r2SCAN run on In at the symmetric [1-210] tilt grain boundary with (10-13) boundary plane in hcp Ru, solute on the Ru site 3.6 Å away from the interface plane, boundary area of 0.67 nm² per solute atom (remark: this method missed its lab check) finished: E_seg relative to a substitutional site in bulk Ru (negative if bound) = -0.11 eV
rev-vdW-DF2 run on Sn-doped Ru(0001)/bilayer graphene coincidence interface, a single solute atom per 0.82 nm², 13:16 in-plane cell ratio, misoriented by 13.9°, graphene strained -1%/-1% (remark: not checked against measurements; an idealized interface, with no sites tried inside the graphene) finished: E_seg at the most favorable segregation site, relative to a substitutional site in bulk Ru (negative if bound) = -1.59 eV
RPBE run on interfacial Zr in the Ru(0001)/bcc-Ta(110) coincidence-lattice supercell, Γ = 1/0.76 atoms/nm², 6:5 interface supercell, twisted by 19.5°, Ta lattice strained 0.2% and -1.8% (remark: not checked against measurements; an idealized interface, with no sites tried inside the Ta) finished: E_seg at the most favorable segregation site, relative to a substitutional site in bulk Ru (negative if bound) = -0.27 eV
RPBE run on S at the coincidence interface of Ru(0001) with Ta-terminated WC-type TaN(0001), one solute atom per 1.01 nm², matched at 16:13 surface cells, rotated by 13.9°, TaN strained by 2.2% and 2.2% (remark: not checked against measurements; an idealized interface, with no sites tried inside the TaN) finished: E_seg at the most favorable segregation site, relative to a substitutional site in bulk Ru (negative if bound) = -1.65 eV
r2SCAN run on Ag at the Ru(0001)/O-terminated α-quartz SiO2(0001) coincidence interface, solute replacing Ru, d = 0.7 Å from the interface plane, solute density 1/0.82 nm⁻², coincidence cell 13:4, twist 13.9°, ε(SiO2) = -0.9%, -0.9% (remark: not checked against measurements; an idealized interface, with no sites tried inside the SiO2) finished: E_seg relative to a substitutional site in bulk Ru (negative if bound) = -1.31 eV